At the r2SCAN level, LaNi4Zn2 (I4/mmm) shows a formation energy from the elements of -0.21 eV/atom.

At the r2SCAN level, Ag3InGa2Te6 (C2) shows a formation energy from the elements of -0.33 eV/atom.

At the HSE06 level, SrCaZr2N4 (strontium calcium zirconium nitride) (P4mm) shows a formation energy from the elements of -1.40 eV/atom.

At the HSE06 level, HgCd2S2Te (P3m1) shows a formation energy from the elements of -0.52 eV/atom.

At the r2SCAN level, Fr2PI4Br (I4mm) shows a formation energy from the elements of -1.10 eV/atom.

According to r2SCAN, Zr4V2C3 (zirconium vanadium carbide) (P31m) has a formation energy from the elements of -0.54 eV/atom.

According to PBEsol, intermetallic Ti2MoNi (P4/mmm) has a formation energy from the elements of -0.29 eV/atom.

According to HSE06, intermetallic NiTiAl2 (P3m1) has a formation energy from the elements of -0.17 eV/atom.

According to rVV10, Ga2Ge2TeS (P2/m) has a formation energy from the elements of -0.33 eV/atom.

At the LDA level, intermetallic TaNi2 (P6/mmm) shows a formation energy from the elements of -0.20 eV/atom.

According to LDA, Pb3MgSe3Te (R3m) has a formation energy from the elements of -0.52 eV/atom.

According to TM, TaGe (I41md) has a formation energy from the elements of -0.11 eV/atom.

According to r²SCAN+D3(BJ)-ATM, Sc2AsPO6 (R3m) has a formation energy from the elements of -2.67 eV/atom.

At the OFR2 level, CaY2InN (calcium yttrium indium nitride) (P4/mmm) shows a formation energy from the elements of -1.09 eV/atom.

At the LDA level, InGeSbSe4 (R3m) (remark: doubtful: it includes the strain energy of another functional's geometry) shows a formation energy from the elements of -0.31 eV/atom.

According to WC, Cs2RbGaF6 (cesium rubidium gallium fluoride) (C2/m) (remark: doubtful: it includes the strain energy of another functional's geometry) has a formation energy from the elements of -2.97 eV/atom.